Simulation summary

At the scalar-relativistic r²SCAN level, the isolated neutral Si–Mo diatomic system (lowest-energy state found, classical scattering from the repulsive branch, Si incident on Mo at rest, as a function of laboratory energy) (remark: not checked against measurements) shows a nuclear stopping cross section (at 129 eV) of 170 eV Å², a nuclear stopping cross section (at 388 eV) of 307 eV Å², a nuclear stopping cross section (at 1293 eV) of 497 eV Å² and a nuclear stopping cross section (at 3878 eV) of 714 eV Å².
At the PBE0-D3(BJ)//ωB97X-D3(BJ) level, the gas-phase dissociative ionization e⁻ + SiH(NHtBu) → Si(NHtBu)⁺ + H + 2 e⁻ (remark: not checked against measurements) shows a thermochemical threshold energy at 0 K of 9.36 eV.
According to optB88-vdW//rev-vdW-DF2, the reaction 50/3 CuAl2(s) + [Cu(Me-amd)]2(g) → 8/3 Al4C3(s) + 56/3 CuAl(s) + 4 AlN(s) + 9 H2(g) (Me-amd: N,N'-dimethylacetamidinate) (remark: this method missed its lab check, putting depositions too far uphill) has an electronic reaction energy of -17.39 eV, a reaction free energy with each gas at 1 bar (200 °C) of -22.45 eV, a reaction free energy with each gas at 1 bar (300 °C) of -23.06 eV and a reaction free energy with each gas at 1 bar (400 °C) of -23.68 eV.
At the r²SCAN ΔSCF on r²SCAN+rVV10 geometries level, a surface Zr atom (bonded to 6 O, and to Cl of the adsorbate; 1.2 Å below the adsorbate-free surface's top heavy atom) beside reacted SiH2Cl2 (split into SiH2 (on O) and 2 × Cl (on Zr)) on hydroxyl-covered monoclinic ZrO2(-111) with a bridging OH density of 4.5 × 10¹⁴ cm⁻² (at a coverage of 0.75/nm²) (remark: its lab check passed, but had no case like this; its calibration, in a metal, may not carry over; other products may be lower; less sure for a transition metal in a compound) shows a core-level Zr 3d5/2 binding energy (from the vacuum level of the adsorbate-free surface, calibrated to one measured line) of 186.29 eV.
According to DD-RSH-CAM, a lithium atom occupying a silicon lattice site in ordered Ge0.25Si0.75 (P-4m2) (ordered alloy, host site 2g (neighbors: 2 × Si, 2 × Ge, ⟨d⟩ = 2.38 Å)) (remark: a further charge may be stable; this method missed its lab check) has a highest stable charge of 0.00 e.
According to r2SCAN, a Zn atom (bonded to 4 O at 1.86 to 2.00 Å) in am-InGaZnO4 (quenched structure 2, no defects) (remark: such values missed their lab check; a learned potential made the glass) has a quadrupole coupling C_Q of ⁶⁷Zn of -22.3 MHz and a field-gradient asymmetry η of 0.35.
According to PBEsol ΔSCF on r²SCAN+rVV10 geometries, a C atom (in C6H15O3Si; bonded to 2 H, O and C; one of 3 alike) of the adsorbed product of the step O-H* + Si(OEt)4 → O-Si(OEt)3* + EtOH on HfO2(-111) (monoclinic, hydroxylated, 2.3 terminal OH nm⁻² + 2.3 bridging OH nm⁻²) (at a coverage of 0.76/nm²) (remark: its lab check passed, but had no case like this; the product may have lower forms) has a core-level C 1s binding energy (from the vacuum level of the adsorbate-free surface, calibrated to one measured line) of 291.20 eV.
At the HSE06 level, the nitrogen-vacancy (NV) center in diamond (carbon) (global-minimum configuration found for each charge state) shows a transition level above valence band (+1/0) of 0.87 eV, a pressure coefficient of the transition level's height above the valence band (+1/0) of 3 meV/GPa and a pressure coefficient of the transition level's depth below the conduction band (+1/0) of 2 meV/GPa.
According to RPBE, a beryllium substitutional in fcc rhodium (remark: the same calculation in PBEsol missed its lab check) has an isotropic principal value of the elastic dipole (positive if it expands the crystal) of -6.0 eV.
At the LAK on r²SCAN geometries level, an O atom (bonded to 3 In and 1 Zn; to 2 In and 1 Zn without the defect; 3.43 Å from the defect) at an O vacancy holding one H (charge +1; as H on metal; the missing O was bonded to 1 Ga and 2 Zn; nearest metals Ga at 1.9 Å, Zn at 2.0 Å, Zn at 2.8 Å, Zn at 3.0 Å and Zn at 3.3 Å) in amorphous In-Ga-Zn oxide (In:Ga:Zn = 2:1:1) (remark: such values missed their lab check; a learned potential made the glass) shows a quadrupole coupling C_Q of ¹⁷O of -1.36 MHz.
According to r²SCAN ΔSCF on r²SCAN+rVV10 geometries, a W atom (in F4W; bonded to 4 F, and to 2 O of the surface) of the adsorbed product of the step O-H* + O-WF5* → (O)2WF4* + HF (earlier: WF6 binds at O-H and loses F as HF) on a-SiO2 (4.1 OH/nm²) (at a coverage of 0.69/nm²) (remark: its lab check passed, but had no case like this; one small patch, and a learned potential made the glass; the surface is metastable, as it has a lower form; its calibration, in a metal, may not carry over; the product may have lower forms; less sure, as electrons probably drifted into a level that the hole pulls down; functionals disagree widely; less sure for a transition metal in a compound) has a core-level W 4f7/2 binding energy (from the vacuum level of the adsorbate-free surface, calibrated to one measured line) of 43.52 eV.
According to r2SCAN, the aluminum–vacancy pair in diamond-cubic germanium (Fd-3m) (experimental lattice constants, q = -3) (remark: such values missed their lab check; one k-point can split like atoms by about 0.3 eV) has an initial-state Ge 2p binding-energy shift from the perfect crystal (mean over 6 atoms 2.7 Å from the defect's centre) of -0.88 eV, an initial-state Ge 2p binding-energy shift from the perfect crystal (mean over 5 atoms 4.2 Å from the defect's centre) of -0.74 eV and an initial-state Ge 2p binding-energy shift from the perfect crystal (mean over 6 atoms 4.8 Å from the defect's centre) of -0.41 eV.
At the r2SCAN level, layered h-AlN (constrained flat) with 16.7% Sc on the cation sublattice and the dopants successively filling adjacent c-planes (fully relaxed Al40Sc8N48 supercell) shows a lattice constant a of 3.380 Å and a lattice constant c of 4.187 Å.
At the HSE06 level, interstitial platinum in wurtzite gallium nitride (P6_3mc) (total spin moment of 0 μB in the +2 charge state and 1 μB in the +1 charge state) (remark: such values missed their lab check) shows a relaxation energy (charge +2, from the geometry of charge +1) of 1.08 eV, a Huang Rhys factor (charge +2, from the geometry of charge +1) of 52, an effective phonon energy (charge +2, along the +2/+1 configuration coordinate) of 18 meV, a relaxation energy (charge +1, from the geometry of charge +2) of 0.73 eV, a Huang Rhys factor (charge +1, from the geometry of charge +2) of 43 and an effective phonon energy (charge +1, along the +2/+1 configuration coordinate) of 14 meV.
At the CCSD(T)//ωB97X-D3(BJ) level, O⁺ fragment ion production via e⁻ + CrO(OH) → Cr(OH) + O⁺ + 2e⁻ in the gas phase (remark: not checked against measurements; a large triples correction) shows a thermochemical threshold energy at 0 K of 19.15 eV.
At the scalar-relativistic Hartree-Fock level, an isolated pair of neutral Br and Re atoms (lowest electronic state found, relative to the separate atoms) (remark: not checked against measurements; lacks spin-orbit coupling, which matters here) shows an interaction energy (1.8 Å apart) of 5.771 eV, an interaction energy (2 Å apart) of 0.847 eV and an interaction energy (2.2 Å apart) of -1.503 eV.